Computed values

a Ge vacancy near the interface of HfO2 on Ge(001) (4.7 Å into the Ge from interface 1, the upper (001) face of Ge against HfO2, at a site bonded to 4 Ge) was studied in r2SCAN (remark: one site in one model; one charge is only metastable; the same calculation in HSE06 missed its lab check), where its ε(+2/+1) − E_VBM, Ge equals -0.51 eV and its ε(+1/0) − E_VBM, Ge equals -0.42 eV.
Ge-site P complexed with H in the vicinity of the Ge(001)–GeO2 interface (at a depth of 3.6 Å in the Ge from interface 1) was studied in r2SCAN (remark: one site in one model; one charge is only metastable; the same calculation in HSE06 missed its lab check), where its ε(+2/+1) − E_VBM, Ge equals -0.59 eV and its ε(+1/0) − E_VBM, Ge equals -0.34 eV.